Calculated properties

[r²SCAN] non-crystalline InGaZnO4, Zn atom (neighbours O at 1.90, 2.02, 2.03, 2.15 and 2.35 Å; nearest metal Zn at 2.72 Å; 3.85 Å from the defect) at interstitial H (charge 0; as H on metal; nearest metals Zn at 1.7 Å, Ga at 2.2 Å, Zn at 2.8 Å, Ga at 2.8 Å and Ga at 3.0 Å) (remark: a learned potential made the glass; the isotropic part lacks core polarization; this form is never the stable one in HSE06): isotropic ⁶⁷Zn hyperfine coupling = -6.3 MHz, principal ⁶⁷Zn hyperfine value (smallest in size) = -5.5 MHz, principal ⁶⁷Zn hyperfine value (middle in size) = -6.1 MHz, principal ⁶⁷Zn hyperfine value (largest in size) = -7.3 MHz
[r²SCAN] amorphous In-Ga-Zn oxide (In:Ga:Zn = 1:3:2), Zn atom (neighbours O at 1.89, 2.03, 2.05 and 2.08 Å; nearest metal Ga at 3.01 Å; 4.73 Å from the defect) at an O vacancy (charge +1; the missing O was bonded to 3 Ga; nearest metals Ga at 1.7 Å, Ga at 1.7 Å, Zn at 3.1 Å, Ga at 3.3 Å and Zn at 3.3 Å) (remark: not checked against measurements; a learned potential made the glass; the isotropic part lacks core polarization; this form is never the stable one in HSE06): isotropic ⁶⁷Zn hyperfine coupling = 14.3 MHz, principal ⁶⁷Zn hyperfine value (smallest in size) = 13.8 MHz, principal ⁶⁷Zn hyperfine value (middle in size) = 13.9 MHz, principal ⁶⁷Zn hyperfine value (largest in size) = 15.2 MHz
[HSE06 on r²SCAN geometries] amorphous multicomponent oxide with In, Ga and Zn cations in a mole ratio of 1:3:6, Zn atom (neighbours O at 1.90, 1.92 and 2.01 Å; nearest metal Ga at 2.83 Å; 2.14 Å from the defect) at an O vacancy (charge +1; the missing O was bonded to 1 Ga and 3 Zn; nearest metals Ga at 1.8 Å, Zn at 1.9 Å, Zn at 2.1 Å, Zn at 2.6 Å and Zn at 3.3 Å) (remark: not checked against measurements; a learned potential made the glass; the isotropic part lacks core polarization; this form is never the stable one in HSE06): isotropic ⁶⁷Zn hyperfine coupling = 31.2 MHz, principal ⁶⁷Zn hyperfine value (smallest in size) = 24.7 MHz, principal ⁶⁷Zn hyperfine value (middle in size) = 27.8 MHz, principal ⁶⁷Zn hyperfine value (largest in size) = 41.1 MHz
[r²SCAN] amorphous Ga-Zn oxide (Ga:Zn = 1:1), Zn atom (neighbours O at 1.88, 2.03, 2.03 and 2.06 Å; H at 2.00 Å; nearest metal Ga at 2.78 Å; 2.0 Å from the defect) at interstitial H (charge 0; as H on metal; nearest metals Zn at 1.7 Å, Zn at 2.0 Å, Ga at 3.0 Å, Ga at 3.1 Å and Ga at 3.1 Å) (remark: a learned potential made the glass; the isotropic part lacks core polarization; this form is never the stable one in HSE06): isotropic ⁶⁷Zn hyperfine coupling = -35.0 MHz, principal ⁶⁷Zn hyperfine value (smallest in size) = -25.6 MHz, principal ⁶⁷Zn hyperfine value (middle in size) = -33.8 MHz, principal ⁶⁷Zn hyperfine value (largest in size) = -45.5 MHz
[HSE06 on r²SCAN geometries] In-Zn-O in the amorphous phase (In:Zn at. ratio 1:3), Zn atom (neighbours O at 2.00, 2.00, 2.02 and 2.06 Å; H at 1.84 Å; nearest metal Zn at 2.85 Å; 1.84 Å from the defect) at interstitial H (charge 0; as H on metal; nearest metals Zn at 1.7 Å, Zn at 1.8 Å, Zn at 2.8 Å, Zn at 2.9 Å and In at 2.9 Å) (remark: a learned potential made the glass; the structure isn't a minimum in HSE06; the isotropic part lacks core polarization; this form is never the stable one in HSE06): isotropic ⁶⁷Zn hyperfine coupling = -24.6 MHz, principal ⁶⁷Zn hyperfine value (smallest in size) = -13.1 MHz, principal ⁶⁷Zn hyperfine value (middle in size) = -27.9 MHz, principal ⁶⁷Zn hyperfine value (largest in size) = -32.7 MHz
[r²SCAN] In-Zn-O in the amorphous phase (In:Zn at. ratio 1:2), Zn atom (neighbours O at 1.90, 1.91, 1.99 and 2.06 Å; nearest metal Zn at 2.87 Å; 4.37 Å from the defect) at an O vacancy (charge +1; the missing O was bonded to 1 In and 2 Zn; nearest metals Zn at 1.9 Å, In at 2.0 Å, Zn at 2.9 Å, Zn at 3.3 Å and Zn at 3.4 Å) (remark: not checked against measurements; a learned potential made the glass; it may ionize in a larger cell; the isotropic part lacks core polarization; this form is never the stable one in HSE06): isotropic ⁶⁷Zn hyperfine coupling = 13.2 MHz, principal ⁶⁷Zn hyperfine value (smallest in size) = 12.0 MHz, principal ⁶⁷Zn hyperfine value (middle in size) = 12.4 MHz, principal ⁶⁷Zn hyperfine value (largest in size) = 15.2 MHz
[HSE06 on r²SCAN geometries] Ga-Zn-O in the amorphous phase (Ga:Zn at. ratio 1:2), Zn atom (neighbours O at 1.92, 1.94, 2.03 and 2.14 Å; H at 1.83 Å; nearest metal Zn at 2.79 Å; 1.83 Å from the defect) at interstitial H (charge 0; as H on metal; nearest metals Zn at 1.7 Å, Zn at 1.8 Å, Zn at 1.9 Å, Zn at 2.8 Å and Zn at 3.5 Å) (remark: a learned potential made the glass; the structure isn't a minimum in HSE06; the isotropic part lacks core polarization; this form is never the stable one in HSE06): isotropic ⁶⁷Zn hyperfine coupling = -14.7 MHz, principal ⁶⁷Zn hyperfine value (smallest in size) = -6.2 MHz, principal ⁶⁷Zn hyperfine value (middle in size) = -16.0 MHz, principal ⁶⁷Zn hyperfine value (largest in size) = -21.9 MHz
[r²SCAN] amorphous multicomponent oxide with In, Ga and Zn cations in a mole ratio of 2:3:1, Zn atom (neighbours O at 1.99, 2.01, 2.03 and 2.18 Å; nearest metal Ga at 3.15 Å; 2.03 Å from the defect) at an O vacancy (charge +1; the missing O was bonded to 2 Ga and 1 Zn; nearest metals Ga at 1.8 Å, Zn at 2.0 Å, In at 2.5 Å, Ga at 3.0 Å and Zn at 3.2 Å) (remark: not checked against measurements; a learned potential made the glass; it may ionize in a larger cell; the isotropic part lacks core polarization; this form is never the stable one in HSE06): isotropic ⁶⁷Zn hyperfine coupling = 71.6 MHz, principal ⁶⁷Zn hyperfine value (smallest in size) = 67.8 MHz, principal ⁶⁷Zn hyperfine value (middle in size) = 69.2 MHz, principal ⁶⁷Zn hyperfine value (largest in size) = 77.8 MHz